Calculated properties

With r2SCAN, we obtain for the 193Ir Mössbauer spectrum of hexagonal Sc3IrIn3Sn2 (P-62m, no. 189) an Ir isomer shift relative to Ir metal of 0.35 mm/s.

Calculations on the 193Ir Mössbauer spectrum of AgPtIrO6 (P-31c) with r2SCAN yield an Ir isomer shift relative to Ir metal of 0.58 mm/s.

Calculations on the 193Ir Mössbauer spectrum of cubic ThMgIr4 (F-43m, no. 216) with r2SCAN yield an Ir isomer shift relative to Ir metal of 0.98 mm/s.

With r2SCAN+rVV10, we obtain for the 193Ir Mössbauer spectrum of monoclinic IrTe5 (C2/m, no. 12) an Ir isomer shift relative to Ir metal of -0.84 mm/s.